## *MoCl5 → *MoCl4 + *Cl on CO*-precovered Mo(321), 7.2 CO* nm⁻², surface cell area 1.11 nm²
optB88-vdW//rev-vdW-DF2 results
remark: the same calculation in rev-vdW-DF2 missed its lab check on clean surfaces' barriers; the layer rearranges into a higher form than its reference, and a lower one may exist; it may split as it lands
activation energy from the adsorbed reactant: 0.16 eV